Crystal  Space group  System  Functional  Remark  Result
KZrF5  No. 71  -1% biaxial strain in the (001) plane  DFT-PBEsol  -  E_strain 1.367 meV/atom; ⟨σ∥⟩ (tension positive) -1.118 GPa
SiO2  No. 72  -3.6% uniaxial strain along [100]  DFT-PBEsol  -  E_strain 2.192 meV/atom; uniaxial stress (+ tensile, − compressive) -1.592 GPa
Mg2CdZn3Te6  No. 156  +2.4% biaxial strain in the (0001) plane, other dimensions held  DFT-PBEsol  -  E_strain 10.27 meV/atom; ⟨σ∥⟩ (tension positive) 2.123 GPa
HfZrTi2S8  No. 156  -3% uniaxial strain along [11-20]  MACE-MPA-0+D3(BJ) (machine-learned potential)  -  E_strain 8.539 meV/atom; uniaxial stress (+ tensile, − compressive) -4.500 GPa
Ca3SnF2  No. 63  +1.6% biaxial strain in the (001) plane, other dimensions held  WC  -  E_strain 3.340 meV/atom; ⟨σ∥⟩ (tension positive) 1.440 GPa
Sn2Ge3S2Se3  R3m  -1.5% uniaxial strain along [0001]  DFT (LDA)  doubtful: it relaxed to a cell whose proportions differ from the given one's by over 8%  E_strain 0.723 meV/atom; uniaxial stress (+ tensile, − compressive) -0.728 GPa
Ge2N2O  No. 36  +2% uniaxial strain along [010]  PET-MAD-S 1.6 (machine-learned potential)  -  E_strain 2.324 meV/atom; uniaxial stress (+ tensile, − compressive) 2.569 GPa
Li2TlAsI6  No. 148  +2% uniaxial strain along [0001], other dimensions held  DFT-PBEsol  -  E_strain 0.683 meV/atom; uniaxial stress (+ tensile, − compressive) 0.302 GPa
In2GaAlSe4  C2  +3% biaxial strain in the (001) plane  DFT-PBEsol  -  E_strain 6.726 meV/atom; ⟨σ∥⟩ (tension positive) 1.245 GPa
LaNbO4  I41/a  +1.5% uniaxial strain along [001]  DFT-r2SCAN  -  E_strain 1.274 meV/atom; uniaxial stress (+ tensile, − compressive) 1.915 GPa
YAl3O6  No. 146  +2.25% uniaxial strain along [0001]  SCAN+rVV10  -  E_strain 4.123 meV/atom; uniaxial stress (+ tensile, − compressive) 6.507 GPa
Cs2MgH4  No. 139  -2.4% biaxial strain in the (100) plane  DFT-PBEsol  -  E_strain 2.744 meV/atom; ⟨σ∥⟩ (tension positive) -1.037 GPa
Lu2O2Te  No. 164  +1% biaxial strain in the (10-10) plane, other dimensions held  r2SCAN+D4  -  E_strain 2.982 meV/atom; ⟨σ∥⟩ (tension positive) 2.639 GPa
MgB2GeN4  I-42m  -1.2% uniaxial strain along [100]  DFT-r2SCAN  -  E_strain 0.986 meV/atom; uniaxial stress (+ tensile, − compressive) -3.073 GPa
B2Al4P5As  No. 156  -0.75% biaxial strain in the (0001) plane  AM05  -  E_strain 1.204 meV/atom; ⟨σ∥⟩ (tension positive) -1.437 GPa
CuSi2P3  No. 44  -1% biaxial strain in the (100) plane  DFT-r2SCAN  -  E_strain 2.621 meV/atom; ⟨σ∥⟩ (tension positive) -2.256 GPa
CsCuSe  Cmcm  +2.4% uniaxial strain along [100], other dimensions held  DFT-r2SCAN  -  E_strain 1.444 meV/atom; uniaxial stress (+ tensile, − compressive) 0.517 GPa
C40 CrSi2  -  -2% biaxial strain in the (0001) plane  PET-MAD-S 1.6 (machine-learned potential)  -  E_strain 11.37 meV/atom; ⟨σ∥⟩ (tension positive) -8.322 GPa
KSeO2F  No. 11  +1.6% uniaxial strain along [100]  DFT-PBEsol  -  E_strain 0.525 meV/atom; uniaxial stress (+ tensile, − compressive) 0.556 GPa
InGaAl2N4  No. 166  +2% biaxial strain in the (0001) plane, other dimensions held  DFT-PBEsol  -  E_strain 13.48 meV/atom; ⟨σ∥⟩ (tension positive) 10.86 GPa
zinc-blende GaSb  F-43m  -1.5% biaxial strain in the (110) plane  DFT (LDA)  -  E_strain 4.783 meV/atom; ⟨σ∥⟩ (tension positive) -1.873 GPa
Ga4AlP4As  No. 44  +1.6% biaxial strain in the (010) plane  DFT-PBEsol  -  E_strain 5.702 meV/atom; ⟨σ∥⟩ (tension positive) 2.715 GPa
CdI2-type HfSe2  -  -1.6% uniaxial strain along [1-100]  PET-MAD-S 1.6+D3(BJ) (machine-learned potential)  -  E_strain 2.343 meV/atom; uniaxial stress (+ tensile, − compressive) -1.864 GPa
Sc2PbTiO6  No. 146  +3.6% biaxial strain in the (0001) plane, other dimensions held  DFT-PBEsol  -  E_strain 37.31 meV/atom; ⟨σ∥⟩ (tension positive) 12.54 GPa
MgYScHfO6  R3  -3.6% biaxial strain in the (0001) plane  DFT-r2SCAN  -  E_strain 36.33 meV/atom; ⟨σ∥⟩ (tension positive) -13.66 GPa
HgPbSe2  No. 115  +3% biaxial strain in the (110) plane  DFT-PBEsol  -  E_strain 3.171 meV/atom; ⟨σ∥⟩ (tension positive) 0.489 GPa
Sc2S3  No. 12  -0.75% uniaxial strain along [010]  PET-OMat-S (machine-learned potential)  -  E_strain 0.379 meV/atom; uniaxial stress (+ tensile, − compressive) -0.770 GPa
ZnCdSSe  No. 8  +1% biaxial strain in the (001) plane  BLYP+D3(BJ)  -  E_strain 0.869 meV/atom; ⟨σ∥⟩ (tension positive) 0.651 GPa
InAlPAs  R3m  +3% biaxial strain in the (0001) plane, other dimensions held  PET-OMat-S (machine-learned potential)  -  E_strain 20.41 meV/atom; ⟨σ∥⟩ (tension positive) 4.051 GPa
In2GaAlAs3P  No. 8  -2% biaxial strain in the (001) plane  MACE-MPA-0+D3(BJ) (machine-learned potential)  -  E_strain 5.820 meV/atom; ⟨σ∥⟩ (tension positive) -1.907 GPa
SnSi6C  No. 111  +1.2% biaxial strain in the (001) plane  MACE-MPA-0 (machine-learned potential)  -  E_strain 1.609 meV/atom; ⟨σ∥⟩ (tension positive) 1.146 GPa
Sn3Si6C  No. 44  +2% biaxial strain in the (001) plane  PET-OMat-S (machine-learned potential)  -  E_strain 6.524 meV/atom; ⟨σ∥⟩ (tension positive) 2.325 GPa